Simulation summary

At the DFT (r2SCAN) level, K3Ta2AsS11 [Cc] shows a cell length a of 14.435 Å, a b lattice parameter of 12.677 Å and a β angle of 99.78 degrees.